First-principles data

With PBE, we obtain for Mn2FeCo3Ni6 in Pmm2 (+1.6% biaxial strain in the (001) plane) a length of lattice vector a of 3.603 angstrom, a unit-cell parameter b of 3.606 angstrom, a lattice parameter c of 10.52 angstrom, a density ρ of 8.439 g/cm³, an average distance from each atom to its closest neighbor of 2.498 angstrom and a minimum distance from Mn to its nearest neighbors of 2.491 angstrom.